Computed values

- amorphous mixed oxide of indium, gallium and zinc in the atomic proportions 1:3:2, Ga atom (bonded to 4 O; to 5 O without the defect; 2.28 Å from the defect) at an O vacancy holding two H (charge +2; as one H on metal and a hydroxyl; the missing O was bonded to 2 Ga and 2 Zn; nearest metals Zn at 1.5 Å, Ga at 1.9 Å, Zn at 2.2 Å, Ga at 2.3 Å and Ga at 3.3 Å): r2SCAN (remark: such values missed their lab check; a learned potential made the glass) ⁷¹Ga C_Q 22.3 MHz, quadrupolar asymmetry 0.72
- amorphous mixed oxide of indium, gallium and zinc in the atomic proportions 1:4:1, O atom (bonded to 3 Ga; 3.78 Å from the defect) at an O vacancy holding one H (charge -1; as H on metal; the missing O was bonded to 2 Ga; nearest metals Ga at 1.9 Å, Ga at 2.3 Å, Zn at 2.6 Å, Ga at 2.9 Å and Zn at 3.0 Å): r2SCAN (remark: not checked against measurements; a learned potential made the glass; metals trap two of the electrons, and in HSE06 such forms are almost never as stable as charge +1; without the cell's charged background, about 0.2 eV higher per unit of positive charge; with the core hole its sign may differ) O 1s binding energy shift in the initial-state approximation, relative to the O mean in the pristine film 0.16 eV, initial-state O 1s core-level shift (CLS) from the same atom's binding energy in the pristine structure 0.16 eV
- an intermediate of the gas-phase ligand exchange ReF6 + BH3 → ReHF5 + BH2F, doublet, with both the old and the new bonds: ωB97X-D3(BJ) r(B–F) for the bond made in the reaction 1.46 Å, B–F Mayer BO (bond made in the reaction) 0.72
- the transition state of the gas-phase protolysis BCl(CH3)2 + HCl → BCl2CH3 + CH4, singlet path: ωB97X-D3(BJ) d(H–C) of the forming bond 1.41 Å, H–C Mayer bond order (forming bond) 0.32
- OH⁻-induced cleavage of the Si-C bond of SiF3-CH2Cl in water (cluster model of an as-deposited or plasma-treated low-k film), 3 further explicit waters, etchant at 1 mol/L, associative path: DLPNO-CCSD(T)/CBS//B3LYP-D4 plus ωB97M-V/SMD solvation (remark: this method missed its lab check; no saddle was found, so a constrained structure stands in for it; in ωB97M-V/SMD it lies below a neighboring minimum, so is no barrier from that side) ΔG at 25 °C from the separated reactants to the first transition state (Si–O bond formation with hydrogen transfer) 31.8 kJ mol⁻¹
- the gas-phase dissociative electron attachment e⁻ + MnCp(CO)2(N2) → Mn(CO)2(N2) + Cp⁻: ωB97M-V//ωB97X-D3(BJ) (remark: not checked against measurements; the double hybrid and the other functionals disagree) thermodynamic energy threshold E_thr at 0 K 2.47 eV
- GeTe (space group R3m), polar rhombohedral structure, in uniaxial strain normal to (11-20), lateral lattice held: HSE06 on r²SCAN geometries (remark: past the first instability in r2SCAN; on a coarse k-mesh that may miss the band edges) band gap at the r2SCAN maximum stress 0.57 eV
- H_O centre in a-In2O3 computed in 150-atom cells, mean over sites: HSE06 + transition-state theory with r²SCAN prefactors (remark: a learned potential made the glass; not checked against measurements; only 5 of 12 sites gave a value; in r2SCAN it would probably ionise first at some sites) log10(rate/s⁻¹) at T = 100 °C, hydroxyl formation from H bound to metal, lowest-barrier hop, defect charge +1 0.0, log10(rate/s⁻¹) at T = 250 °C, hydroxyl formation from H bound to metal, lowest-barrier hop, defect charge +1 3.8, log10(rate/s⁻¹) at T = 400 °C, hydroxyl formation from H bound to metal, lowest-barrier hop, defect charge +1 6.0
- Si(111) covered by 1 ML F (one per top Si atom), etch step ClF(g) → Cl (on the site's own Si) + F (on the site's own Si), with the surface's Si-Si (the named bond) and Si-F parted, and Si-F formed (the first reaction of ClF near the Si-Si back bond of (*Si)3SiF), 1.15 nm² cell: transition-state theory on HSE06-D3(BJ)//r²SCAN+rVV10 with a CCSD(T) cluster correction (remark: r2SCAN+rVV10 missed its lab check on barriers; another bond may react more easily) log10 of the pseudo-first-order rate constant in s⁻¹ per free site, from the gas at 1 Torr and 25 °C -11.6, log10 of the pseudo-first-order rate constant in s⁻¹ per free site, from the gas at 1 Torr and 250 °C -5.3, log10 of the pseudo-first-order rate constant in s⁻¹ per free site, from the gas at 1 Torr and 600 °C -1.8
- amorphous Ga2O3 (a-Ga2O3), O atom (bonded to 3 Ga; 2.30 Å from the defect) at interstitial H (charge -1; as H on metal; nearest metals Ga at 1.6 Å, Ga at 2.0 Å, Ga at 2.7 Å, Ga at 2.9 Å and Ga at 2.9 Å): LAK on r²SCAN geometries (remark: such values missed their lab check; a learned potential made the glass; usually not the lowest form at this charge) C_Q(¹⁷O) 5.45 MHz
- an N vacancy with added O near the interface of Al2O3 on Al0.25Ga0.75N(0001), 1.5 Å into the Al0.25Ga0.75N from interface 1, the Ga face, (0001), of Al0.25Ga0.75N against Al2O3: HISS (remark: one site in one model; the defect moves or rebonds away from this site; not checked against measurements) ΔE_rxn for passivation at E_F = (E_C + E_V)/2 of Al0.25Ga0.75N (molecular O2 reservoir, negative = exothermic) -4.92 eV, passivation reaction energy (negative if exothermic) from H2O, releasing H2 (Fermi level at mid-gap of Al0.25Ga0.75N) -2.16 eV
- coherently strained Si0.75Ge0.25 on (001) silicon, Si atom (bonded to 1 H at 1.68 Å, 3 Si at 2.33 to 2.34 Å and 1 Ge at 2.57 Å; bonded to the added H; 7.8 Å into the Si0.75Ge0.25 from the other interface) at interstitial H (charge -1; 7.8 Å into the Si0.75Ge0.25 from the interface) in a stack: r²SCAN ΔSCF on HSE06 geometries (remark: atoms' shifts narrowly missed their lab check; one small model of the interface; the frozen core made Si's shifts 12% too large in test molecules) change in the same atom's Si 2p binding energy on introducing the defect -0.41 eV
- Ge(110), with one F on each top Ge atom, etch step (*Ge)(*GeF)2GeF + H2O(g) → (*Ge)(*GeF)GeF(OH) + *GeHF (H2O breaking the Ge-Ge chain bond), 1.36 nm² cell: rev-vdW-DF2//r²SCAN+rVV10 (remark: r2SCAN+rVV10 missed its lab check on barriers) ΔE‡ relative to the adsorbed reactants 1.63 eV, transition-state energy minus the sum of the isolated reactant energies 1.08 eV, reverse activation barrier 0.64 eV
- N_O point defect close to the interface of amorphous HfO2 on amorphous In2O3, 2.3 Å into the amorphous In2O3 from interface 1: HSE06 (remark: one site in one model; shallow levels aren't counted; includes a wider rearrangement of the stack; its depth differs with its charge) thermodynamically stable charge state with E_F at the valence band maximum of amorphous In2O3 7 e, stable charge state with the Fermi level at the conduction band minimum of a-In2O3 2 e
- amorphous indium-zinc oxide (1:2 In:Zn), O atom (bonded to 3 In; 3.13 Å from the defect) at an O vacancy (charge +2; the missing O was bonded to 2 In and 2 Zn; nearest metals Zn at 2.2 Å, Zn at 2.7 Å, In at 2.8 Å, In at 3.0 Å and Zn at 3.1 Å): HSE06 on r²SCAN geometries (remark: such values missed their lab check; a learned potential made the glass) C_Q(¹⁷O) 4.90 MHz
- extra Mg atom in borophosphosilicate glass with 3 B and 2 P per 14 Si, charge +1, Fermi level at mid-gap, mean over cells' lowest sites: PBEsol on r²SCAN geometries (remark: not checked against measurements; the glass is a bond-switching model; charge or spin leaves the guest in some cells; an electronic state is unsure) solution energy relative to bulk Mg -0.19 eV, dissolution energy with respect to a free Mg atom -1.91 eV
- In_3/θ-TaN(0001) with 1 ML NH occupying the next N sites, unreacted with the surface: RPBE (remark: the same calculation in r2SCAN+rVV10 missed its lab check; an idealized termination) ΔE(upright or heaped − flat-lying) -0.10 eV
- Mo2C (space group Pbcn), Ti impurity, rich limits set by the pure elements or spontaneous vacancies, ignoring other compounds: optB86b-vdW on r²SCAN geometries (remark: not checked against measurements) activation energy for interstitial diffusion at equilibrium under Mo-rich conditions, referenced to the most stable site 6.32 eV, activation energy for interstitial diffusion at equilibrium under C-rich conditions, referenced to the most stable site 6.60 eV
- reaction Ru(EtCp)2* → Ru(cyclo[C(CH2CH2)CHCHCHCH])(EtCp)* + H* on Al/Ru-terminated RuAl(110): harmonic transition-state theory on optB88-vdW//rev-vdW-DF2 (remark: the same calculation in rev-vdW-DF2 missed its lab check on barriers) log10 k_f(200 °C) in s⁻¹ 5.1, log10 k_f(300 °C) in s⁻¹ 6.3, log10 k_f(400 °C) in s⁻¹ 7.2, common logarithm of the reaction probability per molecule striking the surface from the gas at 300 °C -0.2
- the aqueous cleavage of the Si-Ge bond of Si(GeH3)(OH)2-GeH3 (a cluster model of SiGe) by water, no further explicit waters, etchant at 1 mol/L, direct path with no adduct: r²SCAN-D4/SMD//B3LYP-D4 (remark: this method missed its lab check; the change with temperature is unreliable; ωB97M-V's barriers for Ge and SiGe are far above those from measured etch rates) base-10 logarithm of the per-bond Eyring rate (s⁻¹) in neat water at 80 °C -6.1, base-10 logarithm of the per-bond Eyring rate (s⁻¹) in neat water at 160 °C -3.4
- Ni2Al3 (space group P-3m1), Cu diffusing by the vacancy mechanism, on Ni's site, paired with a vacancy of Ni: PBEsol on r²SCAN geometries (remark: the same calculation in r2SCAN missed its lab check) Q at fixed vacancy concentration 2.73 eV
- amorphous mixed oxide of indium, gallium and zinc in the atomic proportions 3:2:1, In atom (bonded to 6 O at 2.03 to 2.54 Å), defect-free, quenched sample 7: r2SCAN (remark: such values missed their lab check, which had only other elements; a learned potential made the glass; the sign means little, as η is near 1) ¹¹⁵In quadrupole coupling C_Q (eQV_zz/h) 178 MHz, quadrupolar asymmetry 0.93
- TiO2 (rutile, P4₂/mnm, clean (110) surface), top Ti atom (originally bonded to 5 O) carrying 4 OiPr (the surface has 4 H on its O atoms), 1.15 nm² cell: r²SCAN+rVV10 (remark: a state may be metastable; crowded by its periodic images; sensitive to the slab's thickness) Bader atomic charge of Ti 2.29 e, total Bader charge of the ligands -2.15 e, Δz of the Ti atom (positive outward) 3.22 Å, shortest bond distance from the Ti atom to the surface 1.91 Å, number of bonds still linking the Ti atom to the surface 1
- reaction NiCp(NO)* → Ni(NO)* + (Cp)* on Ni/Si-terminated NiSi(111) precovered with 5.2 CH3 per nm², 1.16 nm² cell: rev-vdW-DF2 (remark: this method missed its lab check on clean surfaces' barriers; the layer rearranges into a higher form than its reference, and a lower one may exist; an adsorbed state may be short-lived; a lower path may have been missed) intrinsic activation energy of the surface step, from the adsorbed reactant 1.81 eV